YHfIrO$_{6}$ [P$\bar{3}$1c] / r²SCAN / cohesive energy including spin-orbit coupling: 6.33 eV per atom